When CsNaTcI6 (cesium sodium technetium iodide) (#149) is calculated with r²SCAN+rVV10 shifted to the HSE06 gap, the calculated onset above band gap is 0.04 eV, the onset of direct absorption at 10 per μm is 2.34 eV, the direct absorption at 589 nm is 0.00 per μm and the efficiency of an ideal solar cell 0.5 μm thick by direct absorption is 17.3 %.
We ran r²SCAN+U shifted to the HSE06 gap on PtCrTaO6 (P42nm) and found that its calculated onset above band gap is 0.63 eV, its onset of direct absorption at 10 per μm is 3.74 eV, its direct absorption at 589 nm is 0.00 per μm and its efficiency of an ideal solar cell 0.5 μm thick by direct absorption is 3.7 %.
We ran r²SCAN shifted to the HSE06 gap on RuMo2Se4 (ruthenium molybdenum selenide) (#1) and found that its calculated onset above band gap is 0.01 eV, its onset of direct absorption at 10 per μm is 1.39 eV, its direct absorption at 589 nm is 25 per μm and its efficiency of an ideal solar cell 0.5 μm thick by direct absorption is 32.4 %.
When Cd2ZnPuO6 (cadmium zinc plutonium oxide) (#146) is calculated with r²SCAN shifted to the HSE06 gap, the calculated onset above band gap is 0.03 eV, the onset of direct absorption at 10 per μm is 3.57 eV, the direct absorption at 589 nm is 0.00 per μm and the efficiency of an ideal solar cell 0.5 μm thick by direct absorption is 7.3 %.
When Bi4Ba8OF2 (#139) is calculated with r²SCAN+rVV10 shifted to the HSE06 gap, the calculated onset above band gap is 0.35 eV, the onset of direct absorption at 10 per μm is 2.23 eV, the direct absorption at 589 nm is 8.4 per μm and the efficiency of an ideal solar cell 0.5 μm thick by direct absorption is 22.0 %.
When NiGaAtO6 (P-31c) is calculated with r²SCAN+U shifted to the HSE06 gap, the calculated onset above band gap is 0.36 eV, the onset of direct absorption at 10 per μm is 2.76 eV, the direct absorption at 589 nm is 0.00 per μm and the efficiency of an ideal solar cell 0.5 μm thick by direct absorption is 15.2 %.
When PbAlPuO6 (lead aluminum plutonium oxide) (#163) is calculated with r²SCAN shifted to the HSE06 gap, the calculated onset above band gap is 0.14 eV, the onset of direct absorption at 10 per μm is 2.41 eV, the direct absorption at 589 nm is 0.00 per μm and the efficiency of an ideal solar cell 0.5 μm thick by direct absorption is 15.9 %.
When CeFe2Br8 (cerium iron bromide) (#12) is calculated with r²SCAN+U+rVV10 shifted to the HSE06 gap, the calculated onset above band gap is 0.03 eV, the onset of direct absorption at 10 per μm is 0.79 eV, the direct absorption at 589 nm is 5.4 per μm and the efficiency of an ideal solar cell 0.5 μm thick by direct absorption is 15.0 %.
We ran r²SCAN shifted to the HSE06 gap on Ga2MoO6 (gallium molybdenum oxide) (#136) and found that its calculated onset above band gap is 0.87 eV, its onset of direct absorption at 10 per μm is 3.53 eV, its direct absorption at 589 nm is 0.00 per μm and its efficiency of an ideal solar cell 0.5 μm thick by direct absorption is 4.8 %.
When Li2Tl2PuS4 (lithium thallium plutonium sulfide) (#12) is calculated with r²SCAN shifted to the HSE06 gap, the calculated onset above band gap is 0.62 eV, the onset of direct absorption at 10 per μm is 2.25 eV, the direct absorption at 589 nm is 9.5 per μm and the efficiency of an ideal solar cell 0.5 μm thick by direct absorption is 15.4 %.
We ran r²SCAN+rVV10 shifted to the HSE06 gap on Bi2HfS5 (bismuth hafnium sulfide) (#63) and found that its calculated onset above band gap is 0.12 eV, its onset of direct absorption at 10 per μm is 2.43 eV, its direct absorption at 589 nm is 0.00 per μm and its efficiency of an ideal solar cell 0.5 μm thick by direct absorption is 17.2 %.
When BaSnN2 (barium tin nitride) (#122) is calculated with r²SCAN shifted to the HSE06 gap, the calculated onset above band gap is 0.04 eV, the onset of direct absorption at 10 per μm is 3.43 eV, the direct absorption at 589 nm is 0.00 per μm and the efficiency of an ideal solar cell 0.5 μm thick by direct absorption is 10.7 %.
When Ca2WMoO6 (calcium tungsten molybdenum oxide) (#12) is calculated with r²SCAN+U shifted to the HSE06 gap, the calculated onset above band gap is 1.24 eV, the onset of direct absorption at 10 per μm is 2.85 eV, the direct absorption at 589 nm is 0.59 per μm and the efficiency of an ideal solar cell 0.5 μm thick by direct absorption is 6.8 %.
When Tl3Bi2InS6 (C2/m) is calculated with r²SCAN+rVV10 shifted to the HSE06 gap, the calculated onset above band gap is 0.31 eV, the onset of direct absorption at 10 per μm is 2.31 eV, the direct absorption at 589 nm is 5.3 per μm and the efficiency of an ideal solar cell 0.5 μm thick by direct absorption is 22.0 %.
When Na3Sc3CrO8 (sodium scandium chromium oxide) (#166) is calculated with r²SCAN+U shifted to the HSE06 gap, the calculated onset above band gap is 0.05 eV, the onset of direct absorption at 10 per μm is 4.08 eV, the direct absorption at 589 nm is 0.00 per μm and the efficiency of an ideal solar cell 0.5 μm thick by direct absorption is 4.6 %.
When TlSbSeS (#2) is calculated with r²SCAN+rVV10 shifted to the HSE06 gap, the calculated onset above band gap is 0.42 eV, the onset of direct absorption at 10 per μm is 2.13 eV, the direct absorption at 589 nm is 9.2 per μm and the efficiency of an ideal solar cell 0.5 μm thick by direct absorption is 21.9 %.